{"compound": "Ni3Si", "space_group": "Pm-3m, cubic", "system": "at stoichiometry", "method": "RPBE + transition-state theory with r²SCAN vibrations", "remark": "the same calculation in r2SCAN missed its lab check on diffusion in compounds; uses lower magnetic states in which it wasn't relaxed", "Arrhenius activation energy at 300 °C of the net-transport (not tracer) diffusivity of Si [eV]": 3.19, "log10 of the net-transport (not tracer) diffusivity of Si in cm²/s at 100 °C": -42.7, "log10 of the net-transport (not tracer) diffusivity of Si in cm²/s at 300 °C": -27.6, "log10 of the net-transport (not tracer) diffusivity of Si in cm²/s at 400 °C": -23.4}